First-principles data

When Ge3Si5 (space group P3m1, No. 156) (-3% biaxial strain in the (0001) plane) is calculated with GW (G0W0@PBE), the calculated smallest direct gap is 1.429 eV.
We ran PBE on MgCdW2O8 (magnesium cadmium tungsten oxide) (space group P2, No. 3) (on the lattice of MgZnW2O8) and found that its average nearest-neighbor distance ⟨d_NN⟩ is 1.880 Å and its average Cd-site bond length (6 nearest neighbors) is 2.216 Å.